formula  space group  case  functional  distance between the Mo-Mo neighbours that the load stretches most (at 0% tensile strain) [Å]  distance between the Mo-Mo neighbours that the load stretches most (at 1% tensile strain) [Å]  distance between the Mo-Mo neighbours that the load stretches most (at 2.5% tensile strain) [Å]  distance between the Mo-Mo neighbours that the load stretches most (at 5% tensile strain) [Å]  distance between the Mo-Mo neighbours that the load stretches most (at 7.5% tensile strain) [Å]  distance between the Mo-Mo neighbours that the load stretches most (at 10% tensile strain) [Å]
Mo (molybdenum)  Im-3m, #229  ordered Fe-for-Mo substitution (1 per 16 Mo sites), charge-neutral Mo15Fe cell with Pm-3m symmetry, uniaxial tensile loading along [100], all other stress components relaxed to zero  r2SCAN  3.136  3.169  3.219  3.301  3.383  3.465